First-principles data

Calculations on Fm-3m Al(100) on Fm-3m BaTe(100) with r²SCAN+rVV10 yield a shortest nearest-neighbour distance across the interface of 2.97 Å and a potential step due to the interface dipole of 1.01 eV. Calculations on V<sub>2</sub>O<sub>5</sub> (001) covered by Sb (01-15) with r²SCAN+rVV10 yield a shortest nearest-neighbour distance across the interface of 2.46 Å and a potential step due to the interface dipole of -3.12 eV. With r²SCAN+rVV10, we obtain for tetragonal GeO<sub>2</sub> (100) covered by In (101) a shortest nearest-neighbour distance across the interface of 2.47 Å and a potential step due to the interface dipole of -1.51 eV. Calculations on BP (110) covered by Zr<sub>3</sub>Te (110) with r²SCAN+rVV10 yield a shortest nearest-neighbour distance across the interface of 2.21 Å and a potential step due to the interface dipole of -1.45 eV.